| crystal | symmetry | method | total magnetic moment per atom [μB per atom] |
|---|---|---|---|
| WZr₅ | P6̄m2, hexagonal | r2SCAN+rVV10 | 0.00 |
| Bi₄Pd₄Zr₃ | I4̄2m, tetragonal | r2SCAN | 0.00 |
| SrAu5In | I-4m2 | r2SCAN | 0.00 |
| ordered Mg₀.₂Zn₀.₈O | P3m1, trigonal | r2SCAN | 0.00 |
| Ag₂C₂CdO₆ | R3̄, rhombohedral | HSE06 | 0.00 |
| AuIn₃₁Se₃₂Te₁₆ | Cm, monoclinic | r2SCAN+rVV10 | 0.00 |
| Mo₃RbSe₃ | P6₃/m, hexagonal | r2SCAN | 0.00 |
| OSc₃Zn | Cmcm, orthorhombic | r2SCAN | 0.00 |
| Ag₄BIr₃O₃₂S₈ | C2/m, monoclinic | HSE06 | 0.00 |
| ZrNb3Al2C2 | Cm | r2SCAN | 0.00 |
| Ru₃V | P6₃/mmc, hexagonal | r2SCAN | 0.08 |
| monoclinic NiP₂ | - | r2SCAN | 0.00 |
| Bi₂CdSr | P4/nmm, tetragonal | r2SCAN+rVV10 | 0.00 |
| Au₂Cd₃K | C2/m, monoclinic | r2SCAN | 0.00 |
| CoMn₃Sc₂ | Cmcm, orthorhombic | r2SCAN | 0.41 |
| D019 ZrNi3 | P63/mmc | PBEsol | 0.00 |